DFT results

WC run on intermetallic Pd3Ni4 in R-3m, rhombohedral, FM ordering finished: net magnetic moment = 0.51 μB per atom